Simulation summary

We ran ωB97M-V//ωB97X-D3(BJ) on gas-phase ligand exchange between SiH2I2 and Al(C2H5)3 to form SiHI2CH2CH3 and AlH(C2H5)2 (remark: not checked against measurements) and found that its ΔH‡(298 K) relative to separated reactants on the singlet surface is 53.1 kJ mol⁻¹. When a substitutional nitrogen impurity (N_O) in amorphous In2O3 (in place of an O atom that had three In neighbors at 2.04, 2.05 and 2.10 Å, Fermi level at the bottom of the conduction band, with 1/2 N2 and 1/2 O2 as references) is calculated with HSE06 (relaxed in HSE06) (remark: a learned potential made the glass; not checked against measurements, and a related check on crystals missed; one site in one model; may include the glass's own relaxation), the E_form, charge state +1 is 4.38 eV, the E_form, charge state 0 is 4.55 eV and the E_form, charge state -1 is 4.14 eV. We ran HSE06 on r2SCAN+rVV10 geometries on zb-GaN:Ca,Hf with Ca on 16.7% and Hf on 16.7% of cation sites (0 GPa, Ga32Ca8Hf8N48 quasirandom supercell, single configuration) (remark: not checked against measurements) and found that its E − Ewz is 51.6 meV per formula unit. When a pair of neutral Cl and Ba atoms in vacuum (lowest electronic state found, head-on collision, vs. center-of-mass energy) is calculated with scalar-relativistic Hartree-Fock (remark: not checked against measurements), the distance of closest approach at 1000 eV is 0.594 angstrom and the distance of closest approach at 3000 eV is 0.4022 angstrom. When the gas-phase dissociative ionization e⁻ + TiCl3(NMe2) → TiCl3⁺ + NMe2 + 2 e⁻ is calculated with ωB97M-V//ωB97X-D3(BJ) (remark: not checked against measurements), the thermochemical threshold Eth(0 K) is 12.07 eV. When H2O2 adsorbate on dimerized Si0.5Ge0.5(100), 2×1 reconstruction, every dimer atom carrying exactly one H (coverage 0.82 per nm², reacted: split into 2 × OH (on Si), 1 O-O bond opened) is calculated with RPBE-D3//r2SCAN+rVV10 (remark: not checked against measurements; one random arrangement of the alloy; other products may be lower), the adsorption energy of the reacted state relative to the gas-phase molecule (negative if exothermic) is -4.77 eV. We ran RPBE//r2SCAN+rVV10 on a full inhibitor layer of (dimethylamino)trimethylsilane (bound by SiMe3(NMe2) → SiC5H14N* + ½ H2) on clean (0001) surface of cobalt (1.47 nm² slab cell, inhibitor loading 2.0 molecules/nm²) (remark: r2SCAN+rVV10 missed its lab check on layers' densities and losses) and found that its mean reaction energy, ΔE_rxn, per molecule is 1.31 eV and its reaction energy for returning the most weakly bound molecule to the layer is 1.55 eV. When erbium-doped ZrO2, monoclinic P21/c polymorph, 12.5% cation-site substitution, 3.12% of O sites vacant as compensation (0 GPa, Zr28Er4O62 quasirandom supercell, single configuration) is calculated with r2SCAN+rVV10, the mass density ρ is 6.139 g cm⁻³ and the effective polar-mode frequency is 338 cm⁻¹.